Computed values

According to HSE06@PBE, an isolated sheet of WSSe (2L, θ = 180°, S atop Se) (remark: doubtful) has a valence band maximum below the vacuum level of 4.5 eV.